HSE06 gives polar orthorhombic (Pca21) Hf0.5Zr0.5O2 with Mg on 6.25% of the cation sites and W on 6.25% of the cation sites (stress-free, one quasi-random Hf14Zr14Mg2W2O64 cell) (remark: not checked against measurements) a Hill average of the bulk modulus, KH of 182 GPa and a Hill-averaged shear modulus of 101 GPa.
LDA predicts that HfO₂:(Al,W) in the polar Pca2₁ phase, on 6.25% and 3.12% of cation sites respectively (stress-free, one quasi-random Hf29Al2WO64 cell) (remark: not checked against measurements; uncertain, as one strain is very soft) has a Hill average of the bulk modulus, KH of 220 GPa and a Hill-averaged shear modulus of 112 GPa.
PBEsol predicts that polar orthorhombic (Pca2_1) HfO₂, Sr on 3.12% of cation sites, compensating O vacancies on 1.56% of O sites, uncompensated O vacancies on 1.56% of O sites (stress-free, one quasi-random Hf31SrO62 cell) (remark: not checked against measurements) has a Hill average of the bulk modulus, KH of 206 GPa and a Hill-averaged shear modulus of 103 GPa.
r2SCAN+rVV10 predicts that polar orthorhombic (Pca21) Hf0.5Zr0.5O2 with Al on 3.12% of the cation sites and H on 1.56% of the anion sites (stress-free, one quasi-random Zr16Hf15AlO63H cell) (remark: not checked against measurements) has a Hill average of the bulk modulus, KH of 214 GPa and a Hill-averaged shear modulus of 112 GPa.